Crystal & Symmetry & System & expt. & Method & Remark & Result \\
\hline
CaZnSi₂N₄ & I-4 & - & - & DFT-r2SCAN & - & highest LO frequency of the IR-active modes 999 cm⁻¹ \\
PrCrTeO₆ & P-31c & calculated at 300 K & - & r2SCAN+U & - & frequency at 50% cumulative lattice thermal conductivity 73 cm⁻¹; frequency at 90% cumulative lattice thermal conductivity 293 cm⁻¹ \\
alpha-BiB3O6 & C2 & - & - & DFT-r2SCAN & signs depend on the cell's orientation & piezoelectric matrix element d34 (strain-charge form) -44.0 pC/N; piezoelectric matrix element d36 (strain-charge form) -9.3 pC/N \\
Mo₃Te₄ & R-3 & Mo 3d5/2 core level & - & DFT-HSE06 & - & core-electron binding energy (CEBE) measured from the Fermi level 226.22 eV \\
GaBr₂ & Pnna & - & - & r2SCAN and r2SCAN+rVV10 & - & εs 17.4 \\
AlSb & F-43m & - & bulk modulus = 57 GPa (zincblende, EDXD) & r2SCAN+rVV10 & - & pressure dependence ∂νi/∂P of the highest-frequency vibration 6.3 cm-1/GPa; mode Grüneisen parameter of the highest-frequency phonon 1.13; minimum mode Grüneisen parameter for frequencies at or above 50 cm-1 1.13; volumetric elastic modulus 57 GPa \\
Ba₃W₂O₉ & R-3c & - & - & DFT-r2SCAN & - & per-axis rms displacement of Ba atoms from equilibrium at 298 K 0.106 angstrom; per-axis rms displacement of W atoms from equilibrium at 298 K 0.088 angstrom; per-axis rms displacement of O atoms from equilibrium at 298 K 0.109 angstrom \\
Sr4CoRe2O12 & R-3m & - & - & r2SCAN+U & - & energy above the convex hull 0.0 meV atom⁻¹; ρ 6.80 g/cm³; ΔEf with SOC -2.547 eV atom⁻¹ \\